Computed values

Task: estimate the HSE06 with independent particles result for Ta2Ba4K3Cs3O12 (C2/m, monoclinic) (wavelength: 589).
Answer: optical absorption coefficient at 589 nm (HSE06 bands) 0 per μm, electronic dielectric constant ε∞ (HSE06, IPA) 3.48 and HSE06 Abbe number 36.4

Task: estimate the r²SCAN result for the (10-1) surface plane of TiSi17N24 (Pm, monoclinic) (remark: may be polar).
Answer: surface energy 2.52 J m-2